Calculated properties

Q: What does r2SCAN give for monoclinic Ca1 F10 Ti2(001) (space group C2, no. 5) (terminated by a half layer of F over F and TiF)?
A: The calculated gap at face is 4.41 eV.

Task: estimate the r2SCAN result for the (103) surface of SrMn2As2 (space group I4/mmm) (ending in Mn over As).
Answer: calculated gap at face 0.52 eV

Task: estimate the r2SCAN result for the (100) surface of Sr2AgIrO6 (space group P-1) (ending in O over O and O).
Answer: calculated gap at face 0.38 eV

Q: What does r2SCAN give for the (001) surface of Na2H4Te2O7 (space group P-1) (ending in NaO over O)?
A: The calculated gap at face is 4.17 eV.